First-principles data

Within r2SCAN meta-GGA, orthorhombic NaLiB2C2 (Pbam) is found to have an E_form of -0.18 eV/atom.
Within r2SCAN meta-GGA, a (10-10) slab of rhombohedral Bi6UO12 (R-3) is found to have a surface energy per unit area of 0.29 J m-2.
Within r2SCAN meta-GGA, cubic TiReAl2 (Fm-3m) is found to have a D_calc of 8.09 g/cc, a cohesion energy of 5.10 eV/atom and a DOS(EF) of 0.544 per eV per atom.
tetragonal Be4AsTe3 (I-42m) (spin-orbit: if heavy) was studied in the Boltzmann equation for a metal (r²SCAN, scaled by Ziman's formula, with PBEsol's spin-orbit correction), where its phonon contribution to the resistivity at 77 K from Ziman's formula with the r2SCAN functional and any spin-orbit coupling (SOC) correction equals 4.50 micro-ohm cm.
A (01-13) slab of trigonal Tl3InSb2Te2Se4 (P-3m1) was studied in r2SCAN meta-GGA, where its surface energy per unit area equals 0.21 J m-2.
Within G₀W₀@r²SCAN, rhombohedral Cu3ZnGa3 (R-3m) (start: r²SCAN) is found to have an excited-electron lifetime at 2 eV from one-shot GW of 14.0 fs, a G0W0 electron inelastic mean free path at 2 eV of 12.6 nm, a G0W0 hole lifetime at 2 eV of 16.5 fs, a hole λ_inel (2 eV, G₀W₀) of 9.8 nm and a G0W0 electron inelastic mean free path at 5 eV of 3.7 nm.
Within HSE06 hybrid DFT, rhombohedral MgHgS2 (R-3m) is found to have a total magnetic moment per atom of 0.00 μB/atom.
tetragonal Zn2SnON2 (I-4m2) was studied in DD-r²SCANH with spin-orbit coupling, where its Eg^dir − Eg (DD-r2SCANH) equals 0.00 eV.